formula & symmetry & functional & formation enthalpy [eV per atom] \\
\hline
CoAg7 & Fmmm & r²SCAN+rVV10 & 0.1 \\
Sb₃Al₃N₂As₄ & P3m1, no. 156 & N12 & 0.1 \\